GeO2(101) surface (space group I4_1/amd, #141) | GGA-PBEsol | valence band maximum below the vacuum level 7.9 eV
YSbO4 (space group P2/c), wavelength: 193, thickness: 1000, diameter: 30, bias: 2, gap: HSE06, bands: semilocal | a photodiode's simulation (drift-diffusion, with HSE06's gap and AMSET on r2SCAN's bands) | photodiode cut-off frequency 11.16 GHz | QE (λ = 193 nm) 100 % | bandwidth-efficiency product 11.16 GHz | photocurrent density at saturation 1701.5 A/cm²
Cr2Zn2NaO10H3 (space group C2/m, #12) | r2SCAN+rVV10 | elastic shear modulus 37 GPa | tensile modulus 95 GPa
PdAsSe (space group Pbcn, #60), temperature: 600, bands: hse06, carriers: electrons, doping: 19 | r2SCAN's bands fitted to HSE06's (with spin-orbit coupling) | Eg used (HSE06+SOC) 1.13 eV
Tc3N (space group P63/mmc) | r²SCAN | elastic shear modulus 184 GPa | tensile modulus 469 GPa
GeSiB2As4O13 (space group P21) | HSE06, of the electrons alone, at long wavelengths | refr. index 1.585 | birefringence δ 0.139
SrPbSe2 (space group R-3m) | r2SCAN+rVV10 | elastic shear modulus 29 GPa | tensile modulus 73 GPa
AuKO2 (space group Cmce, #64) | Boltzmann equation in r2SCAN | fraction of the phonon thermal conductivity carried by interband tunneling at 300 K (r2SCAN BTE) 7.45 % | r2SCAN anisotropy ratio (max/min) of the lattice thermal conductivity κL at 300 K 2.4 | κ_lat along the lowest-conductivity axis (T = 300 K, r²SCAN) 1.64 W/m·K | mean phonon Γ/ω (r2SCAN, 300 K) 2.8 % | κl,avg (300 K, phonon BTE, r2SCAN) 2.63 W/m·K